DFT results

crystal & system & theory & remark & soft-mode wavenumber along a [1/cm] & soft-mode frequency ω$_s$ in the b direction [1/cm] & soft-mode frequency along the c axis [1/cm] & Δε$_{soft}$/ε$_{ion}$ along a & fraction of the b-axis ionic permittivity due to the soft mode & soft-mode dielectric strength normalised to the sum over all polar phonons (E ∥ c) \\
\hline
perovskite SrHfO3 with 1 Al for Hf and 1 Ta for Hf in 8 formula units & lowest arrangement found, stress-free, space group P-1, pseudocubic axes a ≤ b ≤ c & r²SCAN+rVV10 & this method missed its lab check & 208 & 74 & 74 & 0.10 & 0.22 & 0.12 \\
rutile TiO2 & (110) film at +1% biaxial strain, space group Imma, the ideal rutile cell's axes a ≤ b & r²SCAN+rVV10 & this method missed its lab check; its symmetry isn't settled; r2SCAN+rVV10 missed a lab check of how strain shifts anatase's soft mode; undoped rutile TiO2 comes out much too soft & 84 & 84 & 58 & 0.32 & 0.32 & 0.59 \\
SrTiO$_3$ perovskite & (001) film at +0.5% biaxial strain, space group Ima2, pseudocubic axes a ≤ b & DFT (PBEsol) & the same calculation in r2SCAN+rVV10 missed its lab check; the cell is polar, so this may be a frozen ferroelectric's response; its symmetry isn't settled; r2SCAN+rVV10 missed a lab check of how strain shifts anatase's soft mode; omits the quantum motion that keeps real SrTiO3 non-polar & 23 & 23 & 28 & 0.56 & 0.56 & 0.63 \\
anatase TiO$_2$ co-doped with 1 Al and 1 P on Ti sites per 8 formula units & most stable of the configurations tested, unstressed, P1 space group, axes in the ideal anatase setting with a ≤ b & DFT-LDA & the same calculation in r2SCAN+rVV10 missed its lab check & 292 & 107 & 256 & 0.20 & 0.11 & 0.18 \\